Computed values

Calculations on a 2D sheet of Bi$_3$SbTe$_6$ (-2.4% uniaxial strain along the shortest lattice vector) with DFT (PBE) yield a strain energy of 3.410 meV/atom and a uniaxial membrane stress (negative in compression) of -1.324 N/m.
Calculations on AlGa$_3$In$_2$N$_6$ (space group Pm, No. 6) (ε$_{biax}$ = +1.5% in the (001) plane, all other strains zero) with DFT (PBE) yield a strain energy of 6.162 meV/atom and a mean in-plane normal stress in the tension-positive convention of 5.073 GPa.